According to r2SCAN+rVV10 on rescaled r2SCAN geometries, one F atom captured by the Ti monovacancy in RuTi (Pm-3m) (remark: not checked against measurements) has a log10 of the vacancy concentration per host atom required to trap 50% of the F at 100 °C of -32.9, a log10 of the vacancy concentration per host atom required to trap 50% of the F at 400 °C of -18.6 and a log10 of the vacancy concentration per host atom required to trap 50% of the F at 800 °C of -12.0.
At the rev-vdW-DF2 level, TaCp2N adsorbed on N-terminated ε-TaN(10-11) (remark: an adsorbate's ring lies on the surface, and has nearly left its metal) shows a maximum C-C bond length within the adsorbate of 1.56 Å and a Ta–N bond length in the adsorbate of 1.92 Å.
At the r2SCAN meta-GGA level, LiF (Fm-3m) (under [100] uniaxial tensile stress) (remark: not checked against measurements; approximate; only a few wavevectors were tested) shows a Cauchy stress at the first lattice instability (soft-phonon type) of 6.13 GPa and a tensile engineering strain at first instability of 8.5 %.
At the HSE06+D3(BJ) level, a Se vacancy with added 2 H near the interface of amorphous Al2O3 on monolayer WSe2 (located in the single layer of WSe2, 1.6 Å off interface #1) (remark: one site in one model; one charge is only metastable; includes a wider rearrangement of the stack; this method missed its lab check) shows an ε(-2/-3) − E_VBM (monolayer WSe2) of 2.08 eV.
At the r2SCAN-D4/SMD//B3LYP-D4 level, aqueous Ge–Si hydrolysis (cluster: Ge(OH)3-SiH3, model for: SiGe, reagent: H2O, assisting species: NH3) (3 added explicit waters, c(etchant) = 1 mol/L, along the associative path) (remark: this method missed its lab check) shows a Gibbs free energy of the product complex relative to the separated reactants at 25 °C of 3.8 kJ mol⁻¹.
At the r2SCAN+rVV10//rev-vdW-DF2 level, the reaction AlCl2* → AlCl* + Cl* on Al/Cu-terminated θ-CuAl2(101) (remark: the same calculation in rev-vdW-DF2 missed its lab check) shows a reaction barrier measured from the adsorbed reactant of 0.26 eV.
According to RPBE//rev-vdW-DF2, the step SiHCl3* → SiHCl2* + Cl* on EtCp-precovered CoSi(100) (Co/Si termination, 1.9 EtCp nm⁻²) (surface cell area 1.56 nm²) (remark: not checked against measurements; it may split as it lands) has a ΔE_rxn (species adsorbed separately) of -1.07 eV.
According to PBE0-D3(BJ)//ωB97X-D3(BJ), the gas-phase dissociative electron attachment e⁻ + Sb(SMe)3 → Sb(SMe)2 + SMe⁻ (remark: not checked against measurements) has a reaction threshold energy from thermochemistry at 0 K of 0.74 eV.
At the HISS level, Mo on Ga's site in beta-Ga2O3 (C2/m) (on the Ga site with 6 O neighbours at a mean 2.00 Å, net spin 2 μB at charge +1 and 3 μB at charge 0) (remark: the host also self-traps holes; such values missed their lab check) shows an emission FWHM at 0 K for hole capture in charge state 0 of 0.58 eV.
According to rev-vdW-DF2, an ordered monolayer of the phosphonic acid C6H7O3P (R-PO(OH)2 → RPO3H* + H*, R = phenyl, H* on a surface anion) on bare hexagonal La2O3(0001) (grafting density 3.74 molecules/nm², 2 per simulation cell) (remark: this kind of calculation missed its lab check; protons moved, so the layer isn't quite the equation's product; includes a rearrangement of the surface) has a monolayer height, measured from the uncoated surface's highest atom to the molecules' highest atom with H omitted of 6.3 Å.
At the RPBE level, rhodium replacing tantalum in rock-salt TaC (Fm-3m) (remark: not checked against measurements) shows an isotropic elastic dipole (positive for lattice expansion) of -1.2 eV.
At the r2SCAN meta-GGA level, a Ga atom (with a share of the trapped electrons; neighbours O at 1.87, 1.97 and 2.02 Å; nearest metal Ga at 2.54 Å; 1.38 Å from the defect) at an O vacancy holding one H (charge -1; as H on metal; the missing O was bonded to 2 Ga and 1 Zn; nearest metals Ga at 1.4 Å, Ga at 1.8 Å, Zn at 2.8 Å, Ga at 3.2 Å and Ga at 3.3 Å) in amorphous ternary oxide containing gallium and zinc in a mole ratio of 5 to 1 (remark: not checked against measurements; a learned potential made the glass; metals trap two of the electrons; without the cell's charged background, about 0.2 eV higher per unit of positive charge; with the core hole its sign may differ) shows an initial-state chemical shift of the Ga 1s binding energy from its mean in the defect-free film of 0.26 eV and an initial-state Ga 1s core-level binding energy shift relative to the same atom in the defect-free structure of 0.13 eV.
According to r2SCAN meta-GGA, GeTe (R3m) (polar rhombohedral structure, shear along [10-11] on (01-1-1), other stresses fully relaxed) (remark: past the peak, where the crystal may have given way) has a strain normal to the shear plane at 4.4% shear strain of -0.8 %.
According to HSE06 ΔSCF on r2SCAN geometries, an In atom (neighbours O at 2.10, 2.12, 2.20 and 2.22 Å; H at 1.83 Å; nearest metal In at 3.04 Å; 1.83 Å from the defect) at an O vacancy with one H 2.5 Å away (charge -1; as H on metal; the missing O was bonded to 3 In and 1 Zn; the metals nearest to the vacant site are In at 1.6 Å, In at 1.8 Å, Zn at 2.7 Å, In at 2.7 Å and In at 3.3 Å) in non-crystalline In–Ga–Zn oxide with [In]:[Ga]:[Zn] = 5:1:3 (remark: not checked against measurements; a learned potential made the glass; metals trap two of the electrons, and in HSE06 such forms are almost never as stable as charge +1; without the cell's charged background, about 0.2 eV higher per unit of positive charge) has an EB(In 3d) − ⟨EB(In 3d, defect-free film)⟩ of -0.41 eV.
At the PBEsol ΔSCF on r2SCAN+rVV10 geometries level, an O atom (in a molecule with no bond to the surface; bonded to C; accepting an H bond from N) of intact adsorbed tBuCOOH on NH2- and NH-covered beta-phase Si3N4(0001) (6.0 and 6.0 per nm², respectively) (coverage = 0.67/nm2) (remark: not checked against measurements) shows a core-level O 1s binding-energy shift (relative to O bonded to C in gaseous tBuCOOH) of -2.22 eV.
At the rev-vdW-DF2 level, the reaction AlCl3* → AlCl2* + Cl* on Al-terminated RuAl(100) precovered with 22.3 Ru per nm² (1.07 nm² cell) (remark: the layer has a lower arrangement that the search missed; the barrier may be too high, as the path starts above the reactants' lowest state; the program warned about an electronic state; the layer is metastable) shows a breaking Al-Cl bond distance at the TS of 2.88 Å, a modulus of the imaginary harmonic frequency of the transition structure on a rigid slab of 77 cm^-1, a net Bader charge of the adsorbate at the transition state of 0.11 e and a zero-point energy correction to the forward activation energy of -0.01 eV.
According to r2SCAN meta-GGA, the magnesium–carbon complex (Mg_{B}–C_{N}) in hexagonal BN (0 charge state, lattice parameters fixed at experimental values) (remark: such values missed their lab check, which had only other elements) has an initial-state chemical shift of the boron 1s binding energy for one atom 2.1 Å from the centre of the defect, referenced to the perfect lattice of -0.55 eV, an initial-state chemical shift of the boron 1s binding energy for one atom 2.2 Å from the centre of the defect, referenced to the perfect lattice of -0.66 eV, an initial-state B 1s ΔBE referenced to the defect-free host (1 atom, distance to defect center 2.7 Å, algebraic minimum over 2 nonequivalent sites at that distance) of -0.83 eV, an initial-state ΔEB(B 1s) w.r.t. perfect crystal (one atom at r = 2.7 Å from defect center, higher-valued of 2 site types at this r) of -0.75 eV, an initial-state B 1s ΔBE referenced to the defect-free host (1 atom, distance to defect center 3.0 Å, algebraic minimum over 2 nonequivalent sites at that distance) of -0.55 eV and an initial-state ΔEB(B 1s) w.r.t. perfect crystal (one atom at r = 3.0 Å from defect center, higher-valued of 2 site types at this r) of -0.39 eV.
According to r2SCAN+rVV10, a rearranged model of OH-containing a-Ta2O5 with HCl adsorbed at an areal density of 6.3 nm⁻² (1.27 nm² surface cell) (remark: a rebuilt layer, which a real surface needn't reach; one patch of a glass that a learned potential made; the starting surface has a lower form) has a back bonds broken per computational cell of 4.
At the DFT (PBEsol) level, the band of the Si-O stretch of O bonded to Hf and Si (one mode per cell) at the reacting site after the step O-H* + SiMe3Cl → O-SiMe3* + HCl on hydroxyl-terminated monoclinic HfO2(-111) with 2.3 terminal and 2.3 bridged OH per nm² (cell area 1.3 nm²) (remark: the product may have lower forms) shows a mean length of the bonds involved in the stretch of 1.652 Å.
According to HSE06 hybrid DFT, a Si vacancy with added 3 H near the interface of pseudomorphic Si0.75Ge0.25 on Si(001) (3.4 Å into the Si from interface 1) (remark: one site in one model; a nearby site is lower; a lower state of another sort isn't counted; not checked against measurements) has a passivation reaction energy relative to H2 molecules, with the Fermi level at Si0.75Ge0.25 midgap (negative if exothermic) of -2.31 eV.
At the r2SCAN meta-GGA level, an added O atom (bonded to 1 Ti at 1.75 Å and 2 Zr at 2.30 to 2.38 Å; 2.5 Å into the monoclinic ZrO2(010) from the electrode's outer plane) at interstitial O (2.5 Å into the monoclinic ZrO2(010) from the electrode's outer plane) in a stack of TiN(001)/m-ZrO2(010)/TiN(001) stack with 5.5 extra O atoms per nm² (remark: one small model of the interface; includes a wider rearrangement of the stack; atoms move off their sites) shows a Bader atomic charge QB(O) in the electronic ground state of -1.12 e and an electron gain Δn at the core-hole site (bands within ~1 eV of EF) of 0.00.
According to DFT (PBEsol), the band of the Ge-H stretch of GeH bonded to three Ge (one mode per cell) beside the reacting site before the step AsH3(g) → AsH2* + H* (at two bonded surface atoms (bare Ge and bare Ge)) on Ge(110) covered with hydrogen except at the reacting site (cell area 1.4 nm²) has a harmonic vibrational wavenumber ν̃ of 1958 cm^-1.
At the ωB97M-V//ωB97X-D3(BJ) level, the gas-phase protolysis GeH4 + (CH3)2NNH2 → GeH3NHN(CH3)2 + H2 shows an enthalpy of reaction at 298 K of 9.7 kJ mol⁻¹, a Gibbs free energy change for the reaction at 100 °C and 1 bar of 18.4 kJ mol⁻¹, a Gibbs free energy change for the reaction at 200 °C and 1 bar of 20.5 kJ mol⁻¹, a Gibbs free energy change for the reaction at 300 °C and 1 bar of 22.1 kJ mol⁻¹ and a Gibbs free energy change for the reaction at 400 °C and 1 bar of 23.5 kJ mol⁻¹.
According to r2SCAN+rVV10, the reaction Zr* + 4 CH3COOH(g) → Zr vacancy holding 4 H + Zr(CH3COO)4(g) at a top Zr atom (originally bonded to 6 O) on adsorbate-free m-ZrO2(-111) (1.33 nm² surface cell) (remark: this method missed its lab check on which materials etch) has an energy change of the overall reaction per etched atom of -2.10 eV.